First-principles data

a-Sb0.6S0.23Te0.17 by r2SCAN with HSE06's shift (remark: a learned potential made the glass) → refractive index at 1550 nm 4.782
amorphous silicon-tellurium (25 at.% Si and 75 at.% Te) by r2SCAN with HSE06's shift (remark: a learned potential made the glass; this method failed a lab check: Tauc gap, between like materials) → calculated Tauc gap 0.962 eV
amorphous silicon-carbon-nitrogen (55 at.% Si, 14 at.% C and 31 at.% N, ρ = 2.762 g/cm³) by r2SCAN+rVV10 (remark: a learned potential made the glass) → Young's modulus 218 GPa, mean bond length 1.923 Å, formation energy -0.423 eV/atom, pressure -3.9 GPa
a-Si0.58K0.24B0.18Ox by r²SCAN (remark: a learned potential made the glass) → static dielectric constant 5.07
a-Fe0.5Co0.38B0.12 by r²SCAN (remark: a learned potential made the glass) → density 7.910 g/cm³, mean coordination 12.4, mean bond length 2.498 Å, formation energy 0.0399 eV/atom
amorphous silicon aluminum oxynitride (Si0.7Al0.3O1.126N0.483) by r2SCAN+rVV10 (remark: a learned potential made the glass) → density 2.748 g/cm³, Young's modulus 136 GPa, mean coordination of the cations 4.08, mean bond length 1.713 Å, formation energy -2.37 eV/atom
a-Se0.45As0.27Sb0.2Si0.08 by r2SCAN+rVV10 (remark: a learned potential made the glass) → density 4.635 g/cm³, Young's modulus 17.4 GPa, mean coordination 2.67, mean bond length 2.513 Å, formation energy -0.132 eV/atom
a-Ge0.33Se0.3Te0.2Si0.17 by r²SCAN (remark: a learned potential made the glass) → static dielectric constant 14.9
a-Zn0.6W0.2Sn0.11In0.09Ox by r2SCAN+rVV10 (remark: a learned potential made the glass) → density 6.249 g/cm³, Young's modulus 86.9 GPa, mean coordination of the cations 4.82, mean bond length 1.992 Å, formation energy -1.83 eV/atom
a-S0.49Ge0.3Sb0.21 by r2SCAN with HSE06's shift (remark: a learned potential made the glass; this method failed a lab check: Tauc gap, between like materials) → calculated Tauc gap 1.06 eV
a-Se0.425As0.24Sb0.22Ga0.115 by r2SCAN+D3 (remark: a learned potential made the glass) → calculated gap without tail states 1.39 eV
a-ZrTiHfOx (Zr:Ti:Hf = 41:34:25) by r2SCAN+rVV10 (remark: a learned potential made the glass) → density 6.057 g/cm³, Young's modulus 136 GPa, mean coordination of the cations 6.32, mean bond length 2.073 Å, formation energy -3.56 eV/atom
a-W0.61Pt0.2Ir0.19 by r²SCAN (remark: a learned potential made the glass) → density 19.59 g/cm³, mean coordination 12.2, mean bond length 2.814 Å, formation energy 0.110 eV/atom
a-Si0.59B0.24Zr0.17Ox by r²SCAN (remark: a learned potential made the glass) → static dielectric constant 5.70
amorphous calcium-lanthanum (70 at.% Ca and 30 at.% La) by r²SCAN (remark: a learned potential made the glass) → density 2.780 g/cm³, mean coordination 12.4, mean bond length 3.895 Å, formation energy 0.107 eV/atom
a-Zn0.6W0.2In0.11Si0.09Ox by r²SCAN (remark: a learned potential made the glass) → static dielectric constant 11.5
amorphous silicon oxynitride (SiO0.211N1.193) by r²SCAN (remark: a learned potential made the glass) → static dielectric constant 8.14
a-La0.5Ta0.38Pb0.12Ox by r2SCAN+rVV10 (remark: a learned potential made the glass) → density 7.248 g/cm³, Young's modulus 79.3 GPa, mean coordination of the cations 6.40, mean bond length 2.324 Å, formation energy -3.30 eV/atom
a-La0.6Ti0.25Zr0.1Ta0.05Ox by r2SCAN with HSE06's shift (remark: a learned potential made the glass) → calculated Tauc gap 4.81 eV, refractive index at 633 nm 2.112
a-B0.43Al0.32Si0.25Ox by r2SCAN with HSE06's shift (remark: a learned potential made the glass) → calculated Tauc gap 7.09 eV, refractive index at 633 nm 1.503
a-Si0.95Mg0.05Ox by r²SCAN (remark: a learned potential made the glass) → formation energy -2.908 eV/atom
amorphous Si35Y29Ta24Al12 oxide by r²SCAN (remark: a learned potential made the glass) → formation energy -3.199 eV/atom
amorphous zirconium-hafnium-silicon (80 at.% Zr, 10 at.% Hf and 10 at.% Si) by r²SCAN (remark: a learned potential made the glass) → density 7.007 g/cm³, mean coordination 12.1, mean bond length 3.152 Å, formation energy -0.0765 eV/atom
a-La0.5Si0.37Al0.13Ox by HSE (remark: a learned potential made the glass) → calculated gap with tail states 5.60 eV
a-S0.6Se0.35P0.05 by r2SCAN with HSE06's shift (remark: a learned potential made the glass) → refractive index at 1550 nm 2.268
a-Ge0.84Al0.16Ox by r2SCAN+rVV10 (remark: a learned potential made the glass) → density 3.645 g/cm³, Young's modulus 52.6 GPa, mean coordination of the cations 4.13, mean bond length 1.756 Å, formation energy -1.90 eV/atom
amorphous silicon magnesium strontium boron oxynitride (Si0.5Mg0.23Sr0.21B0.06O1.311N0.146) by r2SCAN+rVV10 (remark: a learned potential made the glass) → density 3.127 g/cm³, Young's modulus 73.4 GPa, mean coordination of the cations 4.71, mean bond length 2.023 Å, formation energy -2.86 eV/atom
a-Ge0.49S0.31Sb0.2 by r2SCAN with HSE06's shift (remark: a learned potential made the glass) → refractive index at 1550 nm 4.434
a-As0.44Te0.41Ge0.15 by a learned potential → density 5.112 g/cm³, number density 32.01 atoms/nm³, mean coordination 2.808
a-Se0.258Te0.258As0.24Sb0.13Ge0.115 by a learned potential → density 4.984 g/cm³, number density 31.47 atoms/nm³, mean coordination 2.705
a-In0.52Si0.28W0.2Ox by r2SCAN+rVV10 (remark: a learned potential made the glass) → density 5.604 g/cm³, Young's modulus 71.3 GPa, mean coordination of the cations 5.03, mean bond length 1.972 Å, formation energy -2.23 eV/atom
a-Zr0.5Ti0.33W0.17Ox by r²SCAN (remark: a learned potential made the glass) → static dielectric constant 24.0